- hydroxylated anatase TiO2 (001) slab, 4.7 terminal OH per nm², 1.6 OH per nm² replaced by Br, A = 1.28 nm² per surface cell: r2SCAN+rVV10 (remark: a rebuilt layer, which a real surface needn't reach) broken backbonds per supercell 1
- Si(111)-H surface (one H on each top Si atom) at an adsorbed HF coverage of 5.2 per nm², A = 1.15 nm² per surface cell: r2SCAN+rVV10 (remark: a rebuilt layer, which a real surface needn't reach) broken backbonds per supercell 6
- a rearranged form of bare monoclinic HfO2(001), after replacing 5.7 O per nm² by 2 Br each, 1.05 nm² cell: r2SCAN+rVV10 (remark: a rebuilt layer, which a real surface needn't reach) broken backbonds per supercell 5
- initially bare Al(110), after adsorbing 4.4 H per nm², 0.90 nm² cell: r2SCAN+rVV10 (remark: a rebuilt layer, which a real surface needn't reach) broken backbonds per supercell 6
- restructured amorphous SiO2 bearing OH groups, of which 4.1 per nm² have been replaced with fluorine, A = 1.45 nm² per surface cell: r2SCAN+rVV10 (remark: a rebuilt layer, which a real surface needn't reach; one patch of a glass that a learned potential made) broken backbonds per supercell 1
- initially bare amorphous Al2O3, after replacing 5.4 O per nm² by 2 Cl each, 1.11 nm² cell: r2SCAN+rVV10 (remark: a rebuilt layer, which a real surface needn't reach; one patch of a glass that a learned potential made) broken backbonds per supercell 9